Computed values

According to HSE06, Ga at the Si position in CaPd2GeSi in I4mm (on 1 of 5 sublattice sites) has a density of electronic states g(E) within roughly 0.4 eV on either side of the Fermi level of 0.415 states/eV per atom.
At the HSEsol level, Sc3Ir2Co in P-3m1 shows a density of electronic states g(E) within roughly 0.4 eV on either side of the Fermi level of 0.277 states/eV per atom and a maximum site-projected spin moment of 1.586 μB.
At the mBEEF level, TiAgCuAl9 in P4mm shows a density of electronic states g(E) within roughly 0.4 eV on either side of the Fermi level of 0.411 states/eV per atom.
According to r2SCAN, Ba2CaRuO6 in I4/m (remark: not the ground state; doubtful) has a density of electronic states g(E) within roughly 0.4 eV on either side of the Fermi level of 0.337 states/eV per atom, a spin polarization near the Fermi level of 97.28 % and a maximum site-projected spin moment of 1.202 μB.
At the r2SCAN+rVV10 level, Co at the Ir position in CaIrP in P213 (on 1 of 8 sublattice sites) shows a density of electronic states g(E) within roughly 0.4 eV on either side of the Fermi level of 0.250 states/eV per atom.
According to PBEsol, a neutral N vacancy (site 3 of 7) in HfZr5NbN7 in R3m (periodic cell with 42 atoms) has a density of electronic states g(E) within roughly 0.4 eV on either side of the Fermi level of 0.329 states/eV per atom.
At the OFR2 level, a neutral interstitial H atom in Ag9Cu3Sn4 in Pm (periodic cell with 32 atoms) (remark: doubtful: the k-mesh, or the interpolation on it, may be too coarse) shows a density of electronic states g(E) within roughly 0.4 eV on either side of the Fermi level of 0.282 states/eV per atom.
At the HISS level, BaAuAl6 in P4/mmm shows a density of electronic states g(E) within roughly 0.4 eV on either side of the Fermi level of 0.213 states/eV per atom.
According to AM05, Hf2CSe in P63/mmc has a density of electronic states g(E) within roughly 0.4 eV on either side of the Fermi level of 0.213 states/eV per atom.
According to PBEsol, Ta2Co2Al in P4/mbm has a density of electronic states g(E) within roughly 0.4 eV on either side of the Fermi level of 0.605 states/eV per atom.
At the PBEsol level, Co3Al4 in C2/m shows a density of electronic states g(E) within roughly 0.4 eV on either side of the Fermi level of 0.713 states/eV per atom.
At the HSE06 level, Ca3Al2Si2 in C2/m shows a density of electronic states g(E) within roughly 0.4 eV on either side of the Fermi level of 0.236 states/eV per atom.
According to PBEsol, neutral interstitial Ge in SnGe2Si5 in P3m1 (periodic cell with 48 atoms) has a density of electronic states g(E) within roughly 0.4 eV on either side of the Fermi level of 0.232 states/eV per atom.
According to r2SCAN, Cd at the Mg position (next to 9 Mg and 3 Zr) in Mg3Zr2 in R-3m (Cd doping level: 3.7%) has a density of electronic states g(E) within roughly 0.4 eV on either side of the Fermi level of 0.704 states/eV per atom.
According to PBEsol, PtNi2Sn4 in R-3m has a density of electronic states g(E) within roughly 0.4 eV on either side of the Fermi level of 0.362 states/eV per atom.
According to PBEsol, a neutral Sn vacancy in Zr4AuSnC2 in P-6m2 (periodic cell with 32 atoms) has a density of electronic states g(E) within roughly 0.4 eV on either side of the Fermi level of 0.644 states/eV per atom.